Calculated properties

Formula & Symmetry & Functional & Result \\
\hline
Sn$_4$AuPt$_2$ & #166 & DFT-r2SCAN & volume 22.1 Å³ per atom \\
ZnLi$_4$Se$_3$ & #9 & DFT-r2SCAN & mean electron mass 0.33 electron masses \\